DFT results

orthorhombic AlGa$_2$SbAs$_2$ (space group C222, orthorhombic) by BEEF-vdW -> D(E) averaged from about 0.4 eV below to about 0.4 eV above E$_F$ 0.379 states/eV per atom
MgNbCo2 (space group P4/mmm), on the lattice of MgNbPt2 by r²SCAN+SOC -> D(E) averaged from about 0.2 eV below to about 0.2 eV above E$_F$ 0.867 states/eV per atom